[ωB97M-V//r²SCAN+rVV10] amorphous AlOF, reaction Al* + F* + H2(g) → AlH* + HF(g) at a top Al atom (originally bonded to 4 F and 2 O), in a rebuilt form of the surface, 1.39 nm² cell (remark: not checked against measurements; one site of one small amorphous model): reaction energy of the ligand's uptake = 1.88 eV
[PBEsol ΔSCF on r²SCAN+rVV10 geometries] Ir(111) surface with a 1/4 ML (2×2) oxygen overlayer in fcc hollow sites, Cl atom (in CH3Cl2Si; bonded to Si) of reacted SiMeCl3 (split into CH3Cl2Si (on Ir and O) and Cl (on Ir)), coverage 0.98 × 10¹⁴ cm⁻² (remark: its lab check passed, but had no case like this; other products may be lower): Cl 2p3/2 XPS peak position on a Fermi-referenced binding-energy scale calibrated with one measured line = 199.35 eV